DFT results

* amorphous InGaZnO4 of low density (5.53 g/cm³), O atom (of those within 4 Å) whose 1s level changes most at an O vacancy holding one H (charge +1): r2SCAN meta-GGA (remark: such values missed their lab check; a learned potential made the glass; some sites aren't minima in HSE06; some sites include a lasting rearrangement of the glass) size of the quadrupole coupling C_Q of ¹⁷O (mean over 24 sites) 3.86 MHz, size of the quadrupole coupling C_Q of ¹⁷O (lowest of 24 sites) 1.05 MHz, size of the quadrupole coupling C_Q of ¹⁷O (highest of 24 sites) 6.60 MHz, scatter (1σ) of the size of the quadrupole coupling C_Q of ¹⁷O (over 24 sites) 1.35 MHz, size of the quadrupole coupling C_Q of ¹⁷O (mean over the 4 sites where it's bonded to 3 In and 1 Zn) 3.20 MHz, size of the quadrupole coupling C_Q of ¹⁷O (mean over the 5 sites where it's bonded to 1 In, 1 Ga and 1 Zn) 4.87 MHz
* Ge-O bond breaking by F⁻(aq) in GeO2 modeled as a GeCl(OH)2-OGeH3 cluster, with 3 extra explicit water molecules and 1 M etchant, via an associative route: r2SCAN-D4/SMD//B3LYP-D4 (remark: this method missed its lab check) Gibbs energy barrier at 25 °C (largest rise from the reactants or any minimum reached first) 47.5 kJ/mol, log10 of the Eyring rate per bond in s⁻¹ (25 °C, 1 mol/L of etchant) 4.5
* monoclinic HfO2 (P2_1/c, #14), C interstitial (C_i), net spin moment: 1 μB for charge -1, 0 μB for charge -2, metastable defect configuration for charge -1: DD-r2SCAN + one-dimensional multiphonon theory with HSE06 coupling (remark: one charge is never the lowest (negative U); depends on where the coupling is taken; such values missed their lab check badly, and real capture can be far faster) direct multiphonon capture cross-section at 300 K (electron capture at charge -1) 9.5e-22 cm²
* fourth transition state in the aqueous cleavage of the Si-Ge bond of SiH(GeH3)F-GeH3 (a cluster model of SiGe) by HF2⁻, 3 further explicit waters, etchant at 1 mol/L, associative path; at this point: 2 H transfers: ωB97M-V/SMD//B3LYP-D4 intrinsic atomic orbital charge on the central Si 1.40 e, intrinsic atomic orbital charge on the leaving Ge -0.32 e
* H2O on Co/Si-terminated CoSi2(110): RPBE//rev-vdW-DF2 (remark: the same calculation in rev-vdW-DF2 missed its lab check) adsorption energy (negative if bound) -0.19 eV
* bare (0001) face of ruthenium, reaction [C4H10O3P]H* + Ru(EtCp)(dmpd) → [C4H10O3P]Ru(EtCp)* + Hdmpd (Ru(EtCp)(dmpd) = (2,4-dimethylpentadienyl)(ethylcyclopentadienyl)ruthenium) at a full inhibitor layer of butylphosphonic acid (bound by BuPO3H2 → PC4H10O3* + ½ H2; 5.7 per nm²), 1.57 nm² surface unit cell: optB88-vdW//r2SCAN+rVV10 (remark: not checked against measurements; from a constrained structure, not a true saddle; the reference layer relaxed to a lower form) transition-state energy (relative to the separated reactants) 6.49 eV, activation barrier (from the adsorbed state) 7.27 eV
* gas-phase reaction NOI⁻ (weakly bound complex) → NO + I⁻: ωB97M-V//ωB97X-D3(BJ) (remark: not checked against measurements) dissociation energy at 0 K 0.13 eV
* Al(Me-amd)(CH3)2* on mixed Al/Rh-terminated RhAl(110), Me-amd: N,N'-dimethylacetamidinate: rev-vdW-DF2 C-C bond length within the adsorbate 1.51 Å, Al-N bond length within the adsorbate 2.09 Å
* clean RuAl(110), Si atom (in ClSi; bonded to Cl, and to 2 Ru of the surface) of reacted SiH2Cl2 (split into ClSi (on Ru), 2 × H (on Ru) and Cl (on Al and Ru)), θ = 1.00 nm⁻²: r2SCAN+rVV10 (remark: other products may be lower) bond length Si-Cl 2.04 Å, bond length Si-Ru (to the surface) 2.25 Å, height above the adsorbate-free surface's top heavy atom 1.8 Å
* a-Al2O3 (7.2 OH/nm²), reaction O-H* + Ru(EtCp)2 → O-Ru(EtCp)* + EtCpH (Ru(EtCp)2 = bis(ethylcyclopentadienyl)ruthenium), 10 Pa gas pressure, 1.11 nm² cell: transition-state theory on optB88-vdW//r2SCAN+rVV10 (remark: r2SCAN+rVV10 missed its lab check on sticking probabilities; includes a surface proton's move; one patch of a glass that a learned potential made; the slab has a lower form) Arrhenius activation energy of the reaction from the adsorbed state (250 °C) 1.83 eV, log10 of the rate constant of the reaction from the adsorbed state in s⁻¹ (250 °C) -6.2
* amorphous gallium-zinc oxide (2:1 Ga:Zn), O atom (bonded to 1 Ga and 2 Zn; 3.66 Å from the defect) at an O vacancy (charge 0; the missing O was bonded to 1 Ga and 2 Zn; nearest metals Zn at 1.3 Å, Ga at 1.8 Å, Zn at 2.8 Å, Ga at 3.0 Å and Zn at 3.1 Å): r2SCAN meta-GGA (remark: not checked against measurements; a learned potential made the glass; includes a lasting rearrangement of the glass; with the core hole its sign may differ) initial-state O 1s binding-energy shift (relative to its element's mean in the defect-free film) -0.11 eV, initial-state O 1s binding-energy shift (relative to the same atom without the defect) 0.09 eV
* adsorbed SiCl4 on Mo(321): rev-vdW-DF2 (remark: some starts fell apart, so it may be short-lived) zero-point energy change on adsorption 0 eV, net Bader charge on the adsorbate -0.24 e, work function change on adsorption (one adsorbate per 1.11 nm²) -0.49 eV, highest harmonic wavenumber of the adsorbate 576 cm-1
* wurtzite-type AlN substituted with beryllium on 12.5% of the cation sites and compensating nitrogen vacancies on 4.17% of the nitrogen sites, fully relaxed, single Al42Be6N46 SQS, single domain: DFT-LDA (remark: not checked against measurements) piezoelectric constant e33 1.58 C/m², piezoelectric constant e31 -0.62 C/m², piezoelectric constant e15 -0.32 C/m², piezoelectric constant e31,f of a clamped film -1.13 C/m²
* decomposition SiH2I* → SiHI* + H* over MnP-structured RhSi (011), Si termination, axes b < a < c: r2SCAN+rVV10//rev-vdW-DF2 (remark: the same calculation in rev-vdW-DF2 missed its lab check) activation barrier from the adsorbed reactant 0.44 eV
* EtI adsorbed on W(110), with half a layer of O in threefold hollows (2×1), undissociated, 0.88 molecules/nm²: r2SCAN+rVV10 deformation energy of the surface 0.13 eV, deformation energy of the adsorbate 0.03 eV, interaction energy of the deformed adsorbate and surface -1.11 eV, nonlocal dispersion term of the adsorption energy -0.48 eV
* CuAl (C2/m, #12), antisite Al on the Cu sublattice (Al_Cu), mult. 4, site sym. m, lowest such form obtained, beta = 125°: r2SCAN + dilute-defect thermodynamics with r2SCAN vibrations (remark: not checked against measurements) log10 of the equilibrium concentration per lattice site at 400 °C (stoichiometric crystal) -4.5, log10 of the equilibrium concentration per lattice site at 400 °C (0.2 at.% excess Al) -3.4, log10 of the equilibrium concentration per lattice site at 400 °C (0.2 at.% excess Cu) -5.6
* a-In–Ga–Zn–O with cation ratio In:Ga:Zn = 5:1:6, In atom (bonded to 4 O and 1 H; to 5 O without the defect; 2.15 Å from the defect) at an O vacancy holding one H (charge +1; as H on metal; the missing O was bonded to 2 In and 2 Zn; nearest metals Zn at 1.9 Å, In at 2.0 Å, In at 2.2 Å, Zn at 2.4 Å and Zn at 3.0 Å): r2SCAN meta-GGA (remark: such values missed their lab check, which had only other elements; a learned potential made the glass) quadrupole coupling C_Q of ¹¹⁵In 318 MHz, field-gradient asymmetry η 0.61
* pristine anatase TiO2(101), ordered monolayer of the carboxylic acid C12H24O2 (R-COOH → RCOO* + H*, R = undecyl, H* on a surface anion), 1-molecule cell, 2.58 molecules/nm²: optB88-vdW on rev-vdW-DF2 geometries (remark: not checked against measurements) reaction energy per molecule (from the uncoated surface and the gas, negative if favourable) -2.54 eV
* 4H-SiC, O–O complex (O_i–O_C), 4H polytype, charge 0, C1 but nearly Cs symmetry, local vibrational mode: the 3rd highest of 3, mostly of atoms other than the defect's O and O, in a phonon gap: HSE06 at r2SCAN's lattice (remark: its lab check passed, but had no case like this) harmonic wavenumber 651 cm-1
* AlSb (F-43m), Ta on Al's site: DD-RSH-CAM distance from the Ta atom to its nearest neighbour, Sb (charge +1) 2.71 Å, displacement of the Ta atom from the lattice site (charge +1) 0.10 Å, distance from the Ta atom to its nearest neighbour, Sb (charge 0) 2.72 Å, displacement of the Ta atom from the lattice site (charge 0) 0.05 Å
* O vacancy decorated with NH near the interface of amorphous HfO2 on amorphous InGa3Zn2O8, at a depth of 0.7 Å in amorphous InGa3Zn2O8 from interface 1: r2SCAN meta-GGA (remark: one site in one model; a nearby site is lower; a lower state of another sort isn't counted; a lower structure may be missing; includes a wider rearrangement of the stack; not checked against measurements) binding energy (positive if bound) relative to a free NH radical (charge +2 before and after) 2.16 eV
* dissociation of adsorbed COOH into adsorbed CO2 and an adsorbed H atom on Al-terminated γ-TiAl(110): rev-vdW-DF2 (remark: not checked against measurements) reaction energy (each species adsorbed separately) -1.04 eV
* adsorbed CH3CH2CH3 on silicon-terminated MoSi2(10-11) (hexagonal polymorph): rev-vdW-DF2 (remark: this method missed its lab check) adsorption energy (negative if bound) -0.33 eV, formation energy (against CH4(g) and H2(g)) 1.00 eV
* ligand-exchange pathway from NbBr5 + Al(CH3)2Cl to NbBr4Cl + Al(CH3)2Br in the gas phase: collision-limit rate theory on ωB97M-V//ωB97X-D3(BJ) (remark: not checked against measurements; no saddle was found, and the real rate may be far lower) log10 of an upper bound on the reaction probability per collision (100 °C, high-pressure limit) -0.2, log10 of an upper bound on the reaction probability per collision (200 °C, high-pressure limit) -0.2, log10 of an upper bound on the reaction probability per collision (300 °C, high-pressure limit) -0.2, log10 of an upper bound on the reaction probability per collision (400 °C, high-pressure limit) -0.2
* gas-phase reaction [LaPh3]2 → 2 LaPh3: a collision-limit estimate on r2SCAN-D4//PBE0-D3(BJ) (remark: not checked against measurements) log10 of an upper bound on the high-pressure rate constant in s⁻¹ (200 °C) -4.7, log10 of an upper bound on the high-pressure rate constant in s⁻¹ (300 °C) 0.1, log10 of an upper bound on the high-pressure rate constant in s⁻¹ (400 °C) 3.4
* the gas-phase reaction BMe3 + H2S → BMe2(SH) + CH4: ωB97M(2)//PBE0-D3(BJ) (remark: not checked against measurements; the barrier from the reactants' complex may be much higher) activation enthalpy at 298 K (one step, from separated reactants) 94.5 kJ/mol
* H-free amorphous silicon oxycarbide with 9 at.% C (Si42C10O64 model), reaction Si-C + NH3 → Si-NH2 + H-C of one molecule with one Si-C bond, at one 1.96 Å bond picked for a low product, with the attacked Si bonded to 3 O and 1 C, and the leaving C to 4 Si at angles of 105°, 106° and 127° to the bond: transition-state theory on r2SCAN+rVV10 (remark: not checked against measurements; the glass is a bond-switching model; other bonds change too; the highest of 3 saddles; a higher saddle may lie on the way; no tunnelling or back reaction) log10 of the rate per bond in s⁻¹ (in equilibrium with the gas at 1 bar, 400 °C) -8.3, log10 of the rate per bond in s⁻¹ (in equilibrium with the gas at 1 bar, 900 °C) -2.9
* added oxygen atom in amorphous Ti42Si8N50, average over structural realizations, tunnelling omitted: r2SCAN + harmonic transition-state theory (remark: not checked against measurements; a saddle's energy may be too low, if the glass itself settled; for H in metallic glasses such barriers are mostly above the measured ones; a learned potential made the glass; may be off by several orders of magnitude) log10 of the diffusivity in m²/s (25 °C) -53.9, log10 of the diffusivity in m²/s (100 °C) -44.4, log10 of the diffusivity in m²/s (400 °C) -27.5
* elementary step Ta(CH2)(CH3)* + * → Ta(CH3)* + CH2* on Si-terminated TaSi2(10-12): harmonic transition-state theory on RPBE//rev-vdW-DF2 log10 of the forward rate constant in s⁻¹ (200 °C) 1.0, log10 of the forward rate constant in s⁻¹ (300 °C) 3.1, log10 of the forward rate constant in s⁻¹ (400 °C) 4.5
* wurtzite-type ZnO substituted with sodium on 4.17% of the cation sites and compensating oxygen vacancies on 2.08% of the oxygen sites, fully relaxed, single Zn46Na2O47 SQS, single domain: r2SCAN meta-GGA (remark: not checked against measurements) elastic constant C11 191 GPa, elastic constant C12 118 GPa, elastic constant C13 103 GPa, elastic constant C33 193 GPa, elastic constant C44 34 GPa
* a-SiO2 (4.1 OH/nm²), RuO4 adsorbed, 10 Pa gas pressure, 1.45 nm² cell: transition-state theory on rev-vdW-DF2//r2SCAN+rVV10 (remark: not checked against measurements; one patch of a glass that a learned potential made; the slab has a lower form) log10 of the equilibrium fractional coverage by the intact molecule, ignoring reactions (250 °C) -7.3
* a-In–Ga–Zn–O with cation ratio In:Ga:Zn = 1:3:2, O atom (bonded to 1 Ga and 2 Zn; 2.40 Å from the defect) at interstitial H (charge -1; as H on metal; nearest metals Zn at 1.8 Å, In at 1.8 Å, Ga at 2.6 Å, Zn at 2.9 Å and Zn at 3.0 Å): LAK on r2SCAN geometries (remark: such values missed their lab check; a learned potential made the glass; usually not the lowest form at this charge) quadrupole coupling C_Q of ¹⁷O 2.56 MHz